Simulation summary

[ωB97M-V//r2SCAN+rVV10 with a CCSD(T) cluster correction] α-cristobalite SiO2(101) with 4.9 single silanols per nm², reaction O-H* + SiMe3Cl + pyridine → O-SiMe3* + pyridine·HCl (first ligand exchange), 1.63 nm² cell (remark: not checked against measurements): pre-reaction co-adsorption energy of both molecules, negative for binding = -1.39 eV, energy change on going from the separated reactants to the separated products = -0.63 eV, product-complex energy relative to the separated reactants (products adsorbed, not yet desorbed) = -1.64 eV, energy of desorption of the gaseous product = 1.01 eV